DFT results

Task: estimate the PET-OMAD-S (machine-learned potential) result for SnSiO₄ (space group Cmmm).
Answer: mean atomic volume 9.9 Å^3/atom

Task: estimate the r2SCAN+D3(BJ) result for Ba₃Sc₂S₆ (space group I4/mmm).
Answer: mean atomic volume 27.3 Å^3/atom